Calculated properties

According to PBE0-D3(BJ), the gas-phase reaction AlEt3 → AlEt2 + Et (remark: not checked against measurements) has a bond dissociation energy at 298 K (as an enthalpy) of 302.2 kJ/mol and a reaction entropy at 298 K and 1 bar of 187 J/(mol K).

According to r²SCAN-D4//PBE0-D3(BJ), the gas-phase reaction BiMe2F → BiMe2 + F (remark: not checked against measurements) has a bond dissociation energy at 298 K (as an enthalpy) of 423.2 kJ/mol.

According to ωB97M(2)//PBE0-D3(BJ), the gas-phase reaction CuCp(NCMe) → CuCp + MeCN (NCMe: acetonitrile) (remark: this method missed its lab check) has a bond dissociation energy at 298 K (as an enthalpy) of 169.3 kJ/mol.

According to ωB97M(2)//PBE0-D3(BJ), the gas-phase reaction SiCl3(OSiH3) → SiCl2(OSiH3) + Cl has a bond dissociation energy at 298 K (as an enthalpy) of 471.5 kJ/mol.

At the PBE0-D3(BJ) level, the gas-phase reaction Ti(NMe2)4(py) → Ti(NMe2)4 + pyridine (py: pyridine) (remark: not checked against measurements) shows a bond dissociation energy at 298 K (as an enthalpy) of 26.4 kJ/mol and a reaction entropy at 298 K and 1 bar of 186 J/(mol K).

At the r²SCAN-D4//PBE0-D3(BJ) level, the gas-phase reaction MoF4Cl → MoF3Cl + F shows a bond dissociation energy at 298 K (as an enthalpy) of 408.4 kJ/mol.

According to ωB97M-V//PBE0-D3(BJ), the gas-phase reaction BF3(SMe2) → BF3 + Me2S (remark: this method missed its lab check) has a bond dissociation energy at 298 K (as an enthalpy) of 41.6 kJ/mol, a ΔrG (298 K, 1 bar) of -3 kJ/mol, a ΔrG (500 K, 1 bar) of -34 kJ/mol and a ΔrG (700 K, 1 bar) of -64 kJ/mol.

According to ωB97M-V//PBE0-D3(BJ), the gas-phase reaction Ir(allyl)(CO)3 → Ir(allyl)(CO)2 + CO (remark: not checked against measurements) has a bond dissociation energy at 298 K (as an enthalpy) of 64.6 kJ/mol, a ΔrG (298 K, 1 bar) of 19 kJ/mol, a ΔrG (500 K, 1 bar) of -13 kJ/mol and a ΔrG (700 K, 1 bar) of -44 kJ/mol.

At the ωB97M-V//PBE0-D3(BJ) level, the gas-phase reaction ZnCl2(OMe2) → ZnCl2 + Me2O (remark: not checked against measurements) shows a bond dissociation energy at 298 K (as an enthalpy) of 68.6 kJ/mol, a ΔrG (298 K, 1 bar) of 29 kJ/mol, a ΔrG (500 K, 1 bar) of 1 kJ/mol and a ΔrG (700 K, 1 bar) of -26 kJ/mol.

According to ωB97M(2)//PBE0-D3(BJ), the gas-phase reaction LaCp3(PH3) → LaCp3 + PH3 (remark: not checked against measurements) has a bond dissociation energy at 298 K (as an enthalpy) of 50.7 kJ/mol.

At the r²SCAN-D4//PBE0-D3(BJ) level, the gas-phase reaction Si(NMe2)(OiPr)3 → Si(NMe2)(OiPr)2 + OiPr (remark: not checked against measurements) shows a bond dissociation energy at 298 K (as an enthalpy) of 485.3 kJ/mol.

According to ωB97M(2)//PBE0-D3(BJ), the gas-phase reaction As(SiH3)3 → As(SiH3)2 + SiH3 has a bond dissociation energy at 298 K (as an enthalpy) of 289.0 kJ/mol.